At the ωB97M-V//r2SCAN+rVV10 level, the reaction O-H* + HfCpCl3 → O-HfCl3* + CpH (HfCpCl3 = trichloro(cyclopentadienyl)hafnium) at a full inhibitor layer of bis(dimethylamino)dimethylsilane (bound by SiMe2(NMe2)2 + H* → SiC4H12N* + C2H7N; 2.1 per nm²), less one molecule per cell, on amorphous SiO2 with 4.1 OH per 100 Å² of surface (1.45 nm² of surface per supercell) (remark: not checked against measurements; one patch of a glass that a learned potential made; the reference layer relaxed to a lower form; the slab has a lower form) shows a transition-state energy (relative to the separated reactants) of 0.86 eV, an activation barrier (from the adsorbed state) of 1.67 eV, a shift of the transition-state energy by the inhibitor (inhibited less uninhibited surface, each at its best site) of 0.74 eV, a reaction energy (from the separated reactants to the adsorbed products) of -0.05 eV and a reaction energy (from the separated reactants to the separated products) of 0.01 eV. According to HSE06 (relaxed in HSE06), an O vacancy in amorphous InGaZnO4 (168-atom sample no. 6) (remark: a learned potential made the glass; not checked against measurements; the RPA puts such levels lower in energy) has a transition level below conduction band (+2/0, between each charge's most stable site) of -0.23 eV.